Simulation summary

According to DFT (LDA), orthorhombic magnesium germanium nitride ((001) biaxial strain, ε = -3%) has a volume of 11.0 Å³/atom.
According to PET-MAD-S 1.6 (machine-learned potential), Ge3Si7 (space group Imm2) (+0.8% biaxial strain in the (001) plane) has a volume of 21.1 Å³/atom.
At the DFT (LDA) level, zinc gallate spinel shows a volume of 10.1 Å³/atom.
According to DFT-PBEsol, ordered Sc0.5In0.5N (space group C2/m) ((001) biaxial strain, ε = -0.75%) has a lowest optical phonon at the zone centre (negative if imaginary) of 129.2 cm⁻¹.